formula & symmetry & functional & result \\
\hline
Ag4Bi2O5 & Pnna & the study of doping limits (r2SCAN, against HSE06's band edges) & n-type doping limit below the conduction-band bottom 1.12 eV \\
tetragonal germanium (Ge) & P4_32_12, tetragonal & the study of doping limits (r2SCAN, against HSE06's band edges) & n-type doping limit below the conduction-band bottom -0.51 eV; p-type doping limit above the valence-band top -0.33 eV \\
Ag2ZnSiTe4 & I-4 & the study of doping limits (r2SCAN+rVV10, against HSE06's band edges) & n-type doping limit below the conduction-band bottom 1.00 eV; p-type doping limit above the valence-band top 0.02 eV \\
brannerite-type CdV2O6 & C2/m & the study of doping limits (r2SCAN, against HSE06's band edges) & n-type doping limit below the conduction-band bottom 0.36 eV; p-type doping limit above the valence-band top 1.62 eV \\
monoclinic As1 Cd1 Ge1 Sb1 & Cc, monoclinic & the study of doping limits (r2SCAN+rVV10, against HSE06's band edges) & n-type doping limit below the conduction-band bottom -0.38 eV; p-type doping limit above the valence-band top -0.36 eV \\
orthorhombic As3 In5 Se3 & Pmm2, orthorhombic & the study of doping limits (r2SCAN+rVV10, against HSE06's band edges) & n-type doping limit below the conduction-band bottom -0.43 eV; p-type doping limit above the valence-band top 0.46 eV; higher doping limit 0.46 eV \\
monoclinic zirconium nitride fluoride (ZrNF) & P2_1/m, monoclinic & the study of doping limits (r2SCAN, against HSE06's band edges) & n-type doping limit below the conduction-band bottom 0.27 eV; p-type doping limit above the valence-band top 1.12 eV \\
corundum-type gallium oxide & - & the study of doping limits (r2SCAN, against HSE06's band edges) & n-type doping limit below the conduction-band bottom -0.34 eV; p-type doping limit above the valence-band top 1.11 eV \\